Calculated properties

At the r2SCAN+rVV10 level, Ca<sub>2</sub>Sn<sub>2</sub>As<sub>3</sub> in C2/m, monoclinic shows an intraband plasma frequency of 2.81 eV, a root-mean-square Fermi velocity of 6.51 ×10⁵ m/s, an electrical resistivity times electron MFP of 41.6 ×10⁻¹⁶ Ω m², a min. plasma freq. of 1.59 eV, a max. plasma freq. of 3.79 eV and a ρ<sub>0λ</sub> along the best axis of 24.8 ×10⁻¹⁶ Ω m².
At the DFT (r2SCAN) level, ScRhGa2 in Cmcm shows an intraband plasma frequency of 4.88 eV, a root-mean-square Fermi velocity of 5.17 ×10⁵ m/s, an electrical resistivity times electron MFP of 11.3 ×10⁻¹⁶ Ω m², a min. plasma freq. of 4.53 eV, a max. plasma freq. of 5.40 eV and a ρ<sub>0λ</sub> along the best axis of 9.41 ×10⁻¹⁶ Ω m².
At the r2SCAN+rVV10 level, AuIBr3 in P1 shows an intraband plasma frequency of 0.35 eV, a root-mean-square Fermi velocity of 1.54 ×10⁵ m/s, an electrical resistivity times electron MFP of 727 ×10⁻¹⁶ Ω m², a min. plasma freq. of 0.21 eV, a max. plasma freq. of 0.49 eV and a ρ<sub>0λ</sub> along the best axis of 450 ×10⁻¹⁶ Ω m².
According to DFT (r2SCAN), Mg<sub>6</sub>ZrSn in Amm2, orthorhombic has an intraband plasma frequency of 3.64 eV, a root-mean-square Fermi velocity of 5.30 ×10⁵ m/s, an electrical resistivity times electron MFP of 21.3 ×10⁻¹⁶ Ω m², a min. plasma freq. of 3.46 eV, a max. plasma freq. of 3.91 eV and a ρ<sub>0λ</sub> along the best axis of 18.9 ×10⁻¹⁶ Ω m².